Calculated properties

gaseous Ir(C5Me5)(C2H4)2, name: bis(ethylene)(pentamethylcyclopentadienyl)iridium; G0W0@ωB97X-D3(BJ)//ωB97X-D3(BJ) (remark: not checked against measurements); BE of occupied level 7 (levels counted from the highest, degeneracies grouped): 10.2 eV; BE of occupied level 8 (levels counted from the highest, degeneracies grouped): 10.2 eV; BE of occupied level 9 (levels counted from the highest, degeneracies grouped): 11.6 eV; BE of occupied level 10 (levels counted from the highest, degeneracies grouped): 11.9 eV; BE of occupied level 11 (levels counted from the highest, degeneracies grouped): 12.3 eV; BE of occupied level 12 (levels counted from the highest, degeneracies grouped): 13.0 eV
hydroxylated (001) face of monoclinic-phase HfO₂ bearing 7.6 bridging OH groups per square nanometer, surface Hf atom (bonded to 6 O, and to O of the adsorbate; 1.1 Å below the adsorbate-free surface's top heavy atom) beside the adsorbed product of the step O-H* + Ti(OiPr)4 → O-Ti(OiPr)3* + iPrOH, coverage 0.95 per nm²; r2SCAN ΔSCF on r2SCAN+rVV10 geometries (remark: its lab check passed, but had no case like this; the product may have lower forms; less sure for a transition metal in a compound); Hf 4f7/2 CLS relative to the substrate component: -0.13 eV; initial-state contribution to the Hf 4f7/2 core-level shift relative to the substrate peak: -0.24 eV; Hf 4f7/2 core-level shift from the substrate line (final-state part only): 0.11 eV
α-quartz silica, copper-gallium pair (Cuᵢ–Ga_Si), charge -1, spin 1/2, about C1 symmetry, nucleus: Cu with 2 O at 1.96 to 2.29 Å and 1 Si at 2.34 Å, part of the defect and with the most spin; PBEsol on HSE06 geometries (remark: this charge is never the stable one); site spin magnetisation (Voronoi-cell integration): 0.358 electrons
V_N–2H complex near the Al₂O₃/GaN(0001) interface, 6.2 Å into the GaN from interface 2, the N face, (000-1), of GaN against Al2O3; HSE06 (remark: one site in one model; not checked against measurements); binding energy (positive if bound) relative to 2 separate atoms of interstitial H 5.1 Å into the GaN (Fermi level at mid-gap of GaN): 1.27 eV; binding energy (positive if bound) relative to 2 separate atoms of interstitial H 5.1 Å into the GaN (Fermi level at the CBM of GaN): 2.83 eV
zinc-blende GaAs (F-43m), Ga on As's site next to interstitial Li, charge -1, C3v symmetry, local vibrational mode: the 2nd highest of 3, 2-fold degenerate; r²SCAN; harmonic wavenumber ν̃: 356 cm-1; ω_harm (64-site cell, 1 k-point): 358 cm-1; harmonic wavenumber ν̃ of the ⁶Li-labeled defect (⁶Li replacing ⁷Li): 381 cm-1
initial TS of water-driven Si–N bond breaking in Si(NH₂)₂(OH)–NHSiH₃ (silicon nitride cluster model) in aqueous solution, 2 further explicit waters, in pure water, associative path; at this point: Si-O forms and 2 H transfers; ωB97M-V/SMD//B3LYP-D4; bond order (Wiberg) of the Si–N linkage to the departing fragment: 0.73; charge of the central Si in Knizia's intrinsic atomic orbital scheme: 1.75 e; IAO-derived partial atomic charge on the N being displaced: -1.19 e; WBI(Si–O, forming): 0.34
c-boron nitride, hydrogen-oxygen pair (Hᵢ–O_N), charge +1, spin 1/2, about C3v symmetry, nucleus: H with 1 O at 1.14 Å and 1 B at 1.22 Å, part of the defect and with the most spin; r2SCAN on HSE06 geometries (remark: this charge is never the stable one); ¹H isotropic hyperfine coupling constant: 439 MHz; ¹H dipolar hyperfine coupling T (A∥ = a_iso + 2T): 54.1 MHz; site spin magnetisation (Voronoi-cell integration): 0.281 electrons
alpha-quartz germanium dioxide (P3₁21, no. 152), oxygen–germanium divacancy (VO–VGe), charge +1, spin 1/2, about C1 symmetry; PBEsol on HSE06 geometries; total spin population on the Ge atoms: 0.00 electrons; total spin population on the O atoms: 1.00 electrons